Simulation summary

| Crystal | Case | Theory | Remark | Result |
|---|---|---|---|---|
| slab of Pca2_1 Hf0.5Zr0.5O2(111) in contact on both sides with the (111) surface of short-circuited platinum electrodes | 6 cation planes thick, ordered alloy, fcc Pt strained to fit the film, abrupt single-domain model, polarization counted from cubic fluorite, with 1/2 O removed for each outermost cation at its top interface, polarized away from the top interface | PBEsol with a finer k-mesh on r²SCAN+rVV10 geometries | the same calculation in HSE06 missed its lab check | electron barrier height for polarization directed away from the interface 1.85 eV; Schottky barrier for electrons Φ_Bn (P toward the contact) 2.06 eV; depth of the valence-band maximum below the electrode Fermi level (P away from the interface) 2.18 eV; hole Schottky barrier height with polarization pointing toward the interface 1.97 eV |
| Sb in place of one Si atom in the top plane of the Si/Ti-terminated C54-TiSi2(131) surface | axes a < b < c | rev-vdW-DF2 | - | height h of Sb above the top atoms of the bare surface 0.59 Å; off-site displacement of Sb 0.59 Å; Sb–Ti NN distance 2.72 Å; Sb–Si NN distance 2.84 Å; Bader net atomic charge Q(Sb) -0.59 e; Δr_max (host atoms) 0.22 Å |
| Pt_5 cluster on monolayer MoTe2 | most stable isomer not lying flat on the surface | r²SCAN+rVV10 | - | shortest Pt-Pt distance in the cluster 2.55 Å; d_min to surface Te 2.52 Å; q_B(cluster) -1.59 e; sum of the Hirshfeld spin moments of the cluster atoms 0.0 Bohr magnetons; adhesion energy relative to the free cluster frozen in its supported geometry (positive = bound) 8.23 eV |
| amorphous gallium-zinc oxide (1:1 Ga:Zn) | O atom (bonded to 3 Ga; 3.53 Å from the defect) at an O vacancy (charge +2; the missing O was bonded to 2 Ga and 1 Zn; nearest metals Ga at 2.7 Å, Ga at 3.2 Å, Ga at 3.3 Å, Zn at 3.4 Å and Ga at 3.5 Å) | HSE06 on r²SCAN geometries | such values missed their lab check; a learned potential made the glass; includes a lasting rearrangement of the glass | ¹⁷O quadrupole coupling C_Q (eQV_zz/h) 5.39 MHz |
| amorphous gallium-zinc oxide (2:1 Ga:Zn) | Ga atom (bonded to 4 O; 3.30 Å from the defect) at interstitial H (charge -1; as a hydroxyl; nearest metals Ga at 2.4 Å, Zn at 2.5 Å, Zn at 2.7 Å, Ga at 3.2 Å and Ga at 3.2 Å) | r²SCAN | not checked against measurements; a learned potential made the glass; metals trap two of the electrons; without the cell's charged background, about 0.2 eV higher per unit of positive charge; with the core hole its sign may differ | initial-state Ga 1s core-level shift (CLS) from the mean Ga binding energy in the defect-free film -0.12 eV; defect-induced initial-state shift in the Ga 1s binding energy of the same atom -0.36 eV |
| amorphous SiO2 with 4.1 OH per nm² | band of the Si-O stretch of OH bonded to Hf and Si (one mode per cell) at the reacting site before the step O-H* + (O)2HfCl2* → (O)3HfCl* + HCl (earlier: HfCl4 binds at O-H and loses Cl as HCl, then the grafted group loses Cl as HCl to another O-H), 1.5 nm² cell | GGA-PBEsol | such values missed their lab check in r2SCAN+rVV10; one small patch, and a learned potential made the glass | harmonic normal-mode frequency 794 1/cm |
| protolytic ligand substitution of Ga(CH3)3(g) with (CH3)2NNH2(g) that produces Ga(CH3N(CH3)NH)(CH3)2(g) and releases CH4(g) | - | ωB97M-V//ωB97X-D3(BJ) | this method missed its lab check on activation energies | H(TS) − H(separated reactants) at 298 K on the singlet (S = 0) surface 57.2 kJ mol⁻¹ |
| In-Ga-Zn oxide (amorphous, 3:2:1 metal atomic ratio) | O atom (bonded to 2 In and 2 Zn at 1.98 to 2.35 Å), no defects, quench #3 | HSE06 on r²SCAN geometries | such values missed their lab check; a learned potential made the glass | ¹⁷O quadrupole coupling C_Q (eQV_zz/h) -2.77 MHz |
| the reaction IrH(PF3)4* → Ir(PF3)4* + H* on Ir(111) precovered with 5.6 NH per nm² | 1.61 nm² cell | rev-vdW-DF2 | the layer has a lower arrangement that the search missed; the search may have missed a lower arrangement of the layer | TS Ir···H distance (bond cleavage) 2.02 Å; abs(ν_imag) at the TS, rigid slab 788 1/cm; net Bader charge of the adsorbate at the transition state -0.41 e; zero-point energy contribution to the forward activation barrier -0.12 eV |
| OH-terminated α-Al2O3(0001) with 15.3 bridging OH nm⁻² | band of the bend of OH bonded to two Al (the 3rd highest in wavenumber of 4 such; one mode per cell) at the reacting site after the step O-H* + Si(nPr)Cl3 → O-Si(nPr)Cl2* + HCl, 1.4 nm² surface cell | r²SCAN+rVV10 | the product may have lower forms | weight of the assigned motion in the band 74 % |
| wurtzite AlN | Al-site As, N↑ − N↓ equivalent to 0 μB at q = 0 and 1 μB at q = -1 | HSE | one charge is never the lowest (negative U); such values missed their lab check | PL FWHM (0 K, hole capture, initial charge -1) 0.54 eV |
| perovskite SrZrO3:La,N (1 La_Sr + 1 N_O per 8 f.u.) | lowest in energy of the configurations tested, no applied stress, space group Pm, referred to pseudocubic axes a ≤ b ≤ c | r²SCAN+rVV10 | not checked against measurements; the cell is polar, so this may be a frozen ferroelectric's response; includes local shifts around the defects | P_ionic from formal oxidation states 1.5 μC/cm² |